Computed values

At the DFT (r2SCAN) level, Ho5Tl3 (I4/mcm) shows a states at the Fermi level of 0.48 per eV per atom.